Computed values

Compound  Space group  System  Functional  Remark  Substitution energy E_sub [eV]
calcium tungstate  I4_1/a  Sc_Ca, 1 of 8 replaced  DFT-HSE06  doubtful: it includes the strain energy of another functional's geometry  1.3
Cu3Ti5  P4/mmm  Mg_Ti (site 2 of 3), 1 of 20 replaced  DFT (LDA)  doubtful: it includes the strain energy of another functional's geometry  0.9
tantalum monoxide  Pm-3m  Sb_Ta, 1 of 12 replaced  WC  doubtful: it includes the strain energy of another functional's geometry  4.2
chalcopyrite copper indium telluride  -  Lu_In, 1 of 8 replaced  DFT-PBEsol  doubtful  -1.4
In3Te4  R-3m  Ge_In (site 1 of 2), 1 of 12 replaced  PET-OMAD-S (machine-learned potential)  doubtful: it includes the strain energy of another functional's geometry  0.5
CuLaBaSe3  Pnma  Sr_La, 1 of 8 replaced  DFT-r2SCAN  -  1.7
spinel nickel germanate  -  Cr_Ni, 1 of 8 replaced  DFT-PBEsol  -  -1.9
LaTaN2O  P21/m  Ge substituting for N (4-fold site), 1 in 12  DFT-HSE06  -  4.5
InCuPd4  C2/m  Zn_Pd (next to 2 Cu, 3 In and 7 Pd), 1 of 24 replaced  optB88-vdW  doubtful: it includes the strain energy of another functional's geometry  -0.5
Cd3Se2Te  Imm2  Bi_Se, 1 of 10 replaced  r2SCAN+rVV10  doubtful: it includes the strain energy of another functional's geometry  2.7
chromium aluminum carbide  R3m  Ti_Cr (site 2 of 2), 1 of 14 replaced  vdW-DF2  doubtful: it includes the strain energy of another functional's geometry  -1.2
CuRa2PoO6  Fm-3m  Br_Po, 1 of 4 replaced  DFT-r2SCAN  -  4.1
MgMn5O8  I-4m2  Mo substituting for Mn (site 1 of 2), 1 in 10  DFT (LDA)  not the ground state; doubtful: it includes the strain energy of another functional's geometry  1.4
chalcopyrite CdSnAs2  I-42d  Pb substituting for Sn, 1 in 8  PET-OMat-S (machine-learned potential)  -  0.6
K2LiSb  Cmcm  Na substituting for Li, 1 in 8  DFT-HSE06  -  0.5
BiInMg14  P-6m2  Ag_Mg (next to 1 Bi, 1 In and 10 Mg), 1 of 42 replaced  AM05  doubtful: it includes the strain energy of another functional's geometry  -0.2